DFT (LDA) gives Ba2SrZn [P4/mmm] a density of states within about 0.4 eV of the Fermi level of 0.949 states/eV per atom. DFT-PBEsol predicts that WTa3 [R-3m] has a density of states within about 0.4 eV of the Fermi level of 1.038 states/eV per atom. DFT (LDA) gives Co2RhNb [P4/mmm] (remark: doubtful: the cells may differ in a second way, such as a distortion that only some of them made, so their differences needn't come from the stated change) a density of states within about 0.4 eV of the Fermi level of 1.000 states/eV per atom. DFT-r2SCAN gives a neutral Ti vacancy (site 3 of 3) in Ti3S5Te [P3m1] (36-atom cell) a density of states within about 0.4 eV of the Fermi level of 0.268 states/eV per atom. r²SCAN+D3(BJ) gives a neutral aluminum-site vacancy (site 1 of 3) in Al4PdPt3Sr2 [P-4m2] (calculated in a cell of 30 atoms) a density of states within about 0.4 eV of the Fermi level of 0.437 states/eV per atom. HSE12s predicts that an aluminum dopant on an iron site in FeV3 [Pm-3n] (1/8 substitution) has a density of states within about 0.4 eV of the Fermi level of 0.532 states/eV per atom. DFT-HSE06 predicts that a manganese dopant on a rhodium site in Al3RhRu2 [P4/mmm] (1/4 substitution) has a density of states within about 0.4 eV of the Fermi level of 0.263 states/eV per atom, a spin polarisation near the Fermi level of -6.24 %, a net spin moment of the cell of 4.579 μB and a largest spin moment on one atom of 4.240 μB. DFT-HSE06 gives AlZnCu2Te4 [Fmm2] a density of states within about 0.4 eV of the Fermi level of 0.314 states/eV per atom. DFT-r2SCAN gives SnCuAgTe3 [P2_1/m] a density of states within about 0.4 eV of the Fermi level of 0.427 states/eV per atom. HISS predicts that a neutral magnesium-on-germanium antisite (4-fold site) in InMg4Sr2Ge3 [P-4m2] (calculated in a cell of 30 atoms) has a density of states within about 0.4 eV of the Fermi level of 0.177 states/eV per atom. r²SCAN+rVV10+SOC predicts that a gallium dopant on a platinum site (site 1 of 3) in Al9CuNi2Pt3 [P3m1] (1/9 substitution) has a density of states within about 0.4 eV of the Fermi level of 0.189 states/eV per atom. DFT-r2SCAN predicts that Al5Cu3Ir2 [C2/m] has a density of states within about 0.4 eV of the Fermi level of 0.297 states/eV per atom.